First-principles data

When orthorhombic RuVO4 [Cmmm] is calculated with r2SCAN meta-GGA (remark: doubtful: the cells may be in different spin or electronic states, so their differences needn't come from the stated change), the minimum optical phonon frequency ω_min at the Γ point (imaginary modes negative) is -337.4 cm-1.
When trigonal In3PSb2 [P3m1] is calculated with DFT (PBEsol), the minimum optical phonon frequency ω_min at the Γ point (imaginary modes negative) is 23.11 cm-1.
We ran DFT (PBEsol) on tetragonal KCsS [P4/nmm] and found that its elastic stiffness coefficient c13 is 14.67 GPa, its elastic stiffness coefficient c33 is 32.72 GPa, its elastic stiffness coefficient c44 is 6.21 GPa, its VRH Poisson's ratio is 0.314, its polycrystalline longitudinal sound velocity is 2.953 km s⁻¹ and its isotropic aggregate VS is 1.536 km s⁻¹.
We ran DFT-LDA on tetragonal Al5Rh4Ta [P4/mmm] (remark: doubtful: it includes the strain energy of another functional's geometry) and found that its formation energy per atom is -0.92 eV atom⁻¹.